At the SevenNet-0 (machine-learned potential) level, MoNbRu4Co2 (Pmm2) shows a shear modulus (Hill average) of 37.98 GPa, a Young's modulus (Hill average) of 108.0 GPa, a Poisson's ratio (Hill average) of 0.422, a longitudinal speed of sound in a polycrystal of 5.142 km/s, a transverse speed of sound in a polycrystal of 1.890 km/s and an elastic Debye temperature of 265.8 K.
At the DFT-LDA level, F₂Hg (Pnma, #62) shows a shear modulus (Hill average) of 30.17 GPa, a Young's modulus (Hill average) of 83.65 GPa, a Poisson's ratio (Hill average) of 0.386, a longitudinal speed of sound in a polycrystal of 3.881 km/s, a transverse speed of sound in a polycrystal of 1.670 km/s and an elastic Debye temperature of 244.0 K.
At the MACE-MPA-0 (machine-learned potential) level, Cd₆S₃Se₂Te (R3m, #160) shows a shear modulus (Hill average) of 13.45 GPa, a Young's modulus (Hill average) of 36.48 GPa, an elastic constant C11 of 60.46 GPa, an elastic constant C12 of 35.05 GPa, an elastic constant C13 of 29.09 GPa and an elastic constant C33 of 73.07 GPa.
According to PET-OMAD-S (machine-learned potential), Ag₂Si₂Y (I4/mmm, #139) has a shear modulus (Hill average) of 47.98 GPa, a Young's modulus (Hill average) of 125.0 GPa, an elastic constant C11 of 158.9 GPa, an elastic constant C12 of 66.10 GPa, an elastic constant C13 of 81.83 GPa and an elastic constant C33 of 176.2 GPa.
At the GGA-PBEsol level, LiAlSe2 (I-42d) shows a shear modulus (Hill average) of 16.98 GPa, a Young's modulus (Hill average) of 44.55 GPa, an elastic constant C11 of 55.80 GPa, an elastic constant C12 of 25.87 GPa and an elastic constant C13 of 35.03 GPa.
According to PET-OMat-S (machine-learned potential), Ta6Pt7 (R-3m) has a shear modulus (Hill average) of 55.00 GPa, a Young's modulus (Hill average) of 153.1 GPa, an elastic constant C11 of 408.4 GPa, an elastic constant C12 of 181.9 GPa, an elastic constant C13 of 126.0 GPa and an elastic constant C33 of 433.7 GPa.
According to GGA-PBEsol, NiPdSb₂Yb₂ (P4̄m2, #115) (remark: doubtful: the cells may be in different spin or electronic states, so their differences needn't come from the stated change) has a shear modulus (Hill average) of 40.18 GPa, a Young's modulus (Hill average) of 104.4 GPa, an elastic constant C11 of 135.9 GPa, an elastic constant C12 of 65.17 GPa, an elastic constant C13 of 56.84 GPa and an elastic constant C33 of 147.2 GPa.
According to r²SCAN+rVV10, CdPbSe₂ (Pmmn, #59) has a shear modulus (Hill average) of 13.22 GPa, a Young's modulus (Hill average) of 34.14 GPa and a Poisson's ratio (Hill average) of 0.291.